Computed values

* Ag<sub>2</sub>HgGeSSe<sub>3</sub> (No. 8), (010) surface plane, slab thickness = 8.3 Å: WC electron affinity 4.35 eV
* Ta3Nb2CN4 (P3m1), neutral N-on-C antisite, 40-atom cell, from the pure elements: SevenNet-l3i5 (machine-learned potential) formation energy E<sub>f</sub> -2.45 eV